{"compound": "gas-phase reaction SiF3 → SiF2 + F", "method": "r²SCAN-D4//PBE0-D3(BJ)", "BDE at 298 K [kJ/mol]": 465.3}
{"compound": "gas-phase reaction ScCp2(CF3) → ScCp2 + CF3", "method": "PBE0-D3(BJ)", "remark": "not checked against measurements", "BDE at 298 K [kJ/mol]": 297.9, "reaction entropy change at 298 K, 1 bar [J/(mol K)]": 187}
{"compound": "gas-phase reaction GaH2(NH2) → GaH2 + NH2", "method": "PBE0-D3(BJ)", "remark": "not checked against measurements", "BDE at 298 K [kJ/mol]": 381.1, "reaction entropy change at 298 K, 1 bar [J/(mol K)]": 156}
{"compound": "gas-phase reaction SnF4(OMe2) → SnF4 + Me2O", "method": "ωB97M(2)//PBE0-D3(BJ)", "remark": "not checked against measurements", "BDE at 298 K [kJ/mol]": 87.8}